Compound; Space group; Case; Functional; Result
FeLaSi2(100) surface; No. 63; terminated by FeLaSi2 over FeLaSi2; r2SCAN; "outward displacement of the outermost Fe atoms relative to the slab centre -0.41 angstrom; outward displacement of the outermost La atoms relative to the slab centre -0.04 angstrom"
CrCuS4Sn(110) surface; No. 74; terminated by a half-occupied layer of Cu over S; r2SCAN; outward displacement of the outermost Cu atoms relative to the slab centre -0.97 angstrom
ZrCo3B2; P6/mmm; (10-11) surface, ending in half a plane of Co over B; r2SCAN; outward displacement of the outermost Co atoms relative to the slab centre -0.35 angstrom
SbSc2(100) surface; No. 129; terminated by SbSc2 over SbSc2; r2SCAN; outward displacement of the outermost Sb atoms relative to the slab centre 0.00 angstrom
β-Mg24Y5(100) surface; -; terminated by 2 Mg over 2 Y; r2SCAN; outward displacement of the outermost Mg atoms relative to the slab centre 0.00 angstrom
BaGa3Sr(170) surface; No. 63; terminated by Ga over Ga and BaGa; r2SCAN; outward displacement of the outermost Ga atoms relative to the slab centre -0.22 angstrom
Sr2Ca2As2O; I4/mmm; (116) surface, ending in half a plane of Sr2O over As; r2SCAN+rVV10; "outward displacement of the outermost O atoms relative to the slab centre -0.37 angstrom; outward displacement of the outermost Sr atoms relative to the slab centre -0.20 angstrom"
Bi-IV(100) surface; -; terminated by Bi over 2 Bi; r2SCAN+rVV10; outward displacement of the outermost Bi atoms relative to the slab centre -0.12 angstrom